Simulation summary

With HSE06 hybrid DFT, we obtain for neutral antisite phosphorus on the ruthenium sublattice in monoclinic CoP2Ru in P21/m (32 atoms/cell) a density of electronic states g(E) within roughly 0.4 eV on either side of the Fermi level of 0.313 states/eV per atom. Calculations on tetragonal CuLa4Mg in P4/mmm with DFT (PBEsol) yield a density of electronic states g(E) within roughly 0.4 eV on either side of the Fermi level of 1.203 states/eV per atom, a polycrystalline shear modulus in the Voigt-Reuss-Hill approximation of 16.15 GPa, an E_VRH of 41.01 GPa, a single-crystal elastic constant C11 of 54.75 GPa, a single-crystal elastic constant C12 of 20.13 GPa and a single-crystal elastic constant C13 of 25.45 GPa. With DFT (PBEsol), we obtain for triclinic HfMgSb4SrZr in P-1 (remark: doubtful) a density of electronic states g(E) within roughly 0.4 eV on either side of the Fermi level of 0.347 states/eV per atom. With HSE06 hybrid DFT, we obtain for a neutral titanium monovacancy in rhombohedral NOTi6 in R-3 (32 atoms/cell) a density of electronic states g(E) within roughly 0.4 eV on either side of the Fermi level of 0.440 states/eV per atom. With HSE06 hybrid DFT, we obtain for lead substituting for niobium (12-fold site) in tetragonal B2Nb3 in P4/mbm (Pb doping level: 8.33%) a density of electronic states g(E) within roughly 0.4 eV on either side of the Fermi level of 0.292 states/eV per atom. With DFT (PBEsol), we obtain for monoclinic Co8Mo3Sc in C2 (pair in the far arrangement) a density of electronic states g(E) within roughly 0.4 eV on either side of the Fermi level of 1.036 states/eV per atom, a spin polarization around the Fermi energy of -0.08 %, a total magnetization of the cell of 1.796 μB and a largest local magnetic moment (spin contribution) of 0.521 μB. Calculations on a neutral Au interstitial in Sr2PtAuN in P4/mmm (30-atom cell) with r2SCAN meta-GGA yield a density of electronic states g(E) within roughly 0.4 eV on either side of the Fermi level of 0.416 states/eV per atom. With DFT (PBEsol), we obtain for magnesium substituting for aluminum in Cr3Si-type AlMo3 (1 of 8 replaced) a density of electronic states g(E) within roughly 0.4 eV on either side of the Fermi level of 0.422 states/eV per atom. Calculations on Pd6Cu6In2Sn in C2/m with r2SCAN meta-GGA yield a density of electronic states g(E) within roughly 0.4 eV on either side of the Fermi level of 0.359 states/eV per atom and a mixing enthalpy with respect to C2/m Pd2Cu2Sn and C2/m Pd2Cu2In of 0.007 meV/atom. Calculations on monoclinic Pd5Sn2 in C2/c with r2SCAN-L yield a density of electronic states g(E) within roughly 0.4 eV on either side of the Fermi level of 0.377 states/eV per atom. With DFT (PBEsol), we obtain for Ni substituting for Ti in alpha-Ti in P63/mmc (1 in 36) a density of electronic states g(E) within roughly 0.4 eV on either side of the Fermi level of 1.300 states/eV per atom. Calculations on monoclinic NO11V4W2 in Cm with BLYP yield a density of electronic states g(E) within roughly 0.4 eV on either side of the Fermi level of 0.464 states/eV per atom, a spin polarization around the Fermi energy of 87.52 % and a largest local magnetic moment (spin contribution) of 1.635 μB. With HSEsol, we obtain for a neutral copper monovacancy in rhombohedral AlCu2Pt2 in R-3m (35 atoms/cell) a density of electronic states g(E) within roughly 0.4 eV on either side of the Fermi level of 0.427 states/eV per atom. With r2SCAN meta-GGA, we obtain for monoclinic Fe4NiPt3 in C2/m a density of electronic states g(E) within roughly 0.4 eV on either side of the Fermi level of 0.600 states/eV per atom, a spin polarization around the Fermi energy of -56.57 % and a largest local magnetic moment (spin contribution) of 3.258 μB. Calculations on monoclinic AuLa2Ni3Pd3 in Cm with HSE06 hybrid DFT yield a density of electronic states g(E) within roughly 0.4 eV on either side of the Fermi level of 0.390 states/eV per atom. Calculations on monoclinic Ag3Pt5 in Cm with HSE06 hybrid DFT yield a density of electronic states g(E) within roughly 0.4 eV on either side of the Fermi level of 0.553 states/eV per atom. With rVV10, we obtain for neutral antisite titanium on the tellurium sublattice (site 6 of 7) in trigonal SeTe7TiZr3 in P3m1 (36 atoms/cell) a density of electronic states g(E) within roughly 0.4 eV on either side of the Fermi level of 0.677 states/eV per atom. With DFT (PBEsol), we obtain for neutral antisite zirconium on the hafnium sublattice (next to 6 N) in monoclinic C2Hf2N3Zr3 in Cm (30 atoms/cell) a density of electronic states g(E) within roughly 0.4 eV on either side of the Fermi level of 0.234 states/eV per atom. Calculations on tetragonal AlB3Co8 in P422 with OFR2 yield a density of electronic states g(E) within roughly 0.4 eV on either side of the Fermi level of 0.933 states/eV per atom, a spin polarization around the Fermi energy of -55.41 % and a largest local magnetic moment (spin contribution) of 1.204 μB. With r2SCAN+SOC, we obtain for Sn5Ge4Si3 in Cm a density of electronic states g(E) within roughly 0.4 eV on either side of the Fermi level of 0.120 states/eV per atom. Calculations on arsenic substituting for phosphorus (next to 3 Mo and 3 Ta) in hexagonal Mo4NbP6Ta in P-6m2 (1 of 18 replaced) with HSE12s yield a density of electronic states g(E) within roughly 0.4 eV on either side of the Fermi level of 0.368 states/eV per atom. Calculations on neutral antisite gallium on the silver sublattice in rhombohedral Ag6Ga8In in R-3 (30 atoms/cell) with HISS yield a density of electronic states g(E) within roughly 0.4 eV on either side of the Fermi level of 0.235 states/eV per atom. With HISS, we obtain for silver substituting for rhodium in rhombohedral BaRh2Zn in R-3m (Ag doping level: 12.5%) a density of electronic states g(E) within roughly 0.4 eV on either side of the Fermi level of 0.300 states/eV per atom. With r2SCAN meta-GGA, we obtain for tetragonal Al4Co3Mn in P4/mmm (remark: doubtful) a density of electronic states g(E) within roughly 0.4 eV on either side of the Fermi level of 0.352 states/eV per atom, a spin polarization around the Fermi energy of -15.54 % and a largest local magnetic moment (spin contribution) of 2.809 μB. With DFT (PBEsol), we obtain for a neutral phosphorus self-interstitial in triclinic As2PTe3Y6 in P-1 (36 atoms/cell) a density of electronic states g(E) within roughly 0.4 eV on either side of the Fermi level of 0.318 states/eV per atom. With r2SCAN+SOC, we obtain for cadmium substituting for silver in rhombohedral AgAl6 in R-3m (1 of 4 replaced) a density of electronic states g(E) within roughly 0.4 eV on either side of the Fermi level of 0.324 states/eV per atom. Calculations on a neutral calcium monovacancy in tetragonal AlCa2Ge4Pt3 in P-4m2 (30 atoms/cell) with DFT-LDA yield a density of electronic states g(E) within roughly 0.4 eV on either side of the Fermi level of 0.458 states/eV per atom. With OFR2, we obtain for germanium substituting for carbon (next to 3 Mo and 3 Zr) in rhombohedral C4MoTiZr2 in R3m (1 of 16 replaced) (remark: doubtful: the cell, or its vacuum, may be too small for this result) a density of electronic states g(E) within roughly 0.4 eV on either side of the Fermi level of 0.227 states/eV per atom. Calculations on orthorhombic C2Ge2Si3Sn in Fmm2 with MS2 (remark: doubtful) yield a density of electronic states g(E) within roughly 0.4 eV on either side of the Fermi level of 0.220 states/eV per atom. With vdW-DF3-opt1, we obtain for iron substituting for copper in trigonal Cu2Mg3Y3Zn in P31m (1 of 6 replaced) a density of electronic states g(E) within roughly 0.4 eV on either side of the Fermi level of 0.807 states/eV per atom. Calculations on Au6Sn2BiSb3 in Amm2 with HSE06 hybrid DFT yield a density of electronic states g(E) within roughly 0.4 eV on either side of the Fermi level of 0.335 states/eV per atom and a mixing enthalpy with respect to I4/mmm Au3SnSb2 and I4/mmm Au3SnBi2 of -0.597 meV/atom. With rSCAN, we obtain for Ti4Mo3Al9 in P4/mmm a density of electronic states g(E) within roughly 0.4 eV on either side of the Fermi level of 0.600 states/eV per atom.